Simulation summary

## tantalum hemicarbide (Ta2C) (space group P-31m, trigonal), (10-10) surface plane, 12.4 Å film
r2SCAN+SOC results
average DOS within approximately ±0.2 eV of the Fermi level: 0.469 states/eV per atom

## NbIrB3 (niobium iridium boride) (space group Cmcm, orthorhombic), (001) surface plane, 9.5 Å film
mBEEF results
average DOS within approximately ±0.2 eV of the Fermi level: 0.218 states/eV per atom